Crystal, Case, Theory, Remark, Result
clean Ir(111) single-crystal surface, "ordered monolayer of the thiol C11H24OS (R-SH → RS* + ½ H2, R = 11-hydroxyundecyl)", rev-vdW-DF2, "not checked against measurements; a thicker slab probably binds a little more strongly; a small difference, which magnifies errors", ΔE_rxn per additional molecule for a coverage change from 3.93 to 4.49 nm⁻² (exothermic if negative) -2.5 eV; ΔE_rxn per additional molecule for a coverage change from 4.49 to 5.24 nm⁻² (exothermic if negative) -1.1 eV
"4H-SiC(0001), with one OH on each top Si atom", "ordered monolayer of the silanetriol C12H12O3Si (O-H* + R-Si(OH)3 → O-Si(OH)2R* + H2O, R = biphenyl-4-yl)", BEEF-vdW on rev-vdW-DF2 geometries, "not checked against measurements; on the hexagonally stacked one of this polytype's two terraces; the silanes aren't cross-linked; a small difference, which magnifies errors; at one density or more, a packing that reacted further is lower, so the layer may not last", ΔE_rxn per additional molecule for a coverage change from 4.07 to 4.88 nm⁻² (exothermic if negative) 6.9 eV